First-principles data

Crystal; Symmetry; Case; Theory; Calculated energy band gap [eV]
Bi4Te4SeS; P2/m; on the lattice of Sn4Te4SeS; HSE06 hybrid DFT; 0.5